Within rev-vdW-DF2, Al(CH3)ClF* on Al-terminated D0₂₃ (tI16) ZrAl3(110) is found to have an Al–Cl bond length in the adsorbate of 2.40 Å and an Al–F bond length in the adsorbate of 1.87 Å.